DFT results

Q: What does r2SCAN give for AgHg2F6 (space group P42/mnm)?
A: The volume is 15.9 Å³/atom.

Q: What does r²SCAN+U give for Tl2NiVF6 (space group Fm-3m)?
A: The volume is 14.2 Å³/atom.

Q: What does r2SCAN give for HfTiNb14 (space group Cmmm)?
A: The volume is 18.2 Å³/atom.

Task: estimate the r2SCAN result for Ca5Al2Bi (space group I4/mcm).
Answer: volume 31.4 Å³/atom

Q: What does r²SCAN+rVV10 give for NbTeSe4 (space group C2/c)?
A: The volume is 25.2 Å³/atom.

Task: estimate the r2SCAN result for Ti3CrB4 (space group Pmmm).
Answer: volume 10.0 Å³/atom

Task: estimate the r2SCAN result for Mn4Co8Al3Ge (space group R-3m).
Answer: volume 11.4 Å³/atom

Q: What does r²SCAN+rVV10 give for Ca2Bi3 (space group Immm)?
A: The volume is 31.8 Å³/atom.